DFT (PBEsol) run on trigonal ordered Si0.5Ge0.25Sn0.25 [P3m1], +2.4% biaxial strain in the (10-10) plane finished: D(E) averaged from about 0.2 eV below to about 0.2 eV above EF = 0.050 states/eV per atom
PET-MAD-S 1.6 (machine-learned potential) run on tetragonal VSn2AlO8 [I-4] finished: average volume per atom = 10.3 Å3/atom
PBEsol+D3(BJ) run on ordered GaSe0.5S0.5, nanosheet finished: calculated minimum direct band gap = 2.043 eV
DFT (PBEsol) run on rhombohedral scandium orthoaluminate [R3c], at 6 GPa finished: relative volume variation = -3.085 %